HSE predicts that Mg2YRu2 in #139 (remark: without LO-TO splitting) has a highest phonon wavenumber at q = 0 (without LO–TO splitting) of 319 cm^-1.
GGA-PBEsol predicts that Nb3Te4 in P63/m (remark: without LO-TO splitting) has a highest phonon wavenumber at q = 0 (without LO–TO splitting) of 247 cm^-1.
B3LYP predicts that In3Al2P2As3 in R3m (remark: without LO-TO splitting) has a highest phonon wavenumber at q = 0 (without LO–TO splitting) of 424 cm^-1.
r2SCAN+D3(BJ) predicts that ScBiSb2Se2Te4 in #6 (+1% (010) biaxial strain) (remark: without LO-TO splitting) has a highest phonon wavenumber at q = 0 (without LO–TO splitting) of 232 cm^-1.
SevenNet-l3i5 (machine-learned potential) gives SrRh2B2N in #139 (remark: without LO-TO splitting) a highest phonon wavenumber at q = 0 (without LO–TO splitting) of 1082 cm^-1.
GGA-PBEsol predicts that AlAsO4 in P2/c (remark: without LO-TO splitting) has a highest phonon wavenumber at q = 0 (without LO–TO splitting) of 809 cm^-1.
GFN1-xTB (tight binding) gives TiSi3C4 in P3m1 (remark: without LO-TO splitting) a highest phonon wavenumber at q = 0 (without LO–TO splitting) of 790 cm^-1.
PET-OMat-S (machine-learned potential) predicts that WFeCoSi in #216 (remark: without LO-TO splitting) has a highest phonon wavenumber at q = 0 (without LO–TO splitting) of 273 cm^-1.
GGA-PBEsol predicts that KBaOH in #129 (remark: without LO-TO splitting) has a highest phonon wavenumber at q = 0 (without LO–TO splitting) of 941 cm^-1.
GFN1-xTB (tight binding) gives fluorite-type NiSi2 (uniaxial [110] strain of +3%) (remark: without LO-TO splitting) a highest phonon wavenumber at q = 0 (without LO–TO splitting) of 241 cm^-1.
r²SCAN gives TiNbMoCu in #216 (+1% (001) biaxial strain) (remark: without LO-TO splitting) a highest phonon wavenumber at q = 0 (without LO–TO splitting) of 237 cm^-1.
GGA-PBEsol gives In4N3As in Pm (on the lattice of In4N3P) (remark: without LO-TO splitting) a highest phonon wavenumber at q = 0 (without LO–TO splitting) of 547 cm^-1.